Computed values

Task: estimate the OFR2 result for a neutral native oxygen interstitial in Ti₂PbCaO₆ [Amm2] (40-atom supercell, referenced to the pure elements) (remark: doubtful: it includes the strain energy of another functional's geometry).
Answer: defect formation energy 0.87 eV

Q: What does PET-OMat-S (machine-learned potential) give for a neutral Co vacancy in CoIn6 [P4/mmm] (28-atom cell, In-rich)?
A: The defect formation energy is 0.18 eV.

Task: estimate the r2SCAN meta-GGA result for Bi substituting for Pt (next to 6 Te) in Pt2Te3 [C2/m] (1 in 12).
Answer: ΔE_sub 1.80 eV

Q: What does MS-PBEl give for neutral antisite silicon on the rhodium sublattice in RhTi₂Si₂ [P4/mbm] (30-atom supercell, referenced to the pure elements) (remark: doubtful: it includes the strain energy of another functional's geometry)?
A: The defect formation energy is 2.93 eV.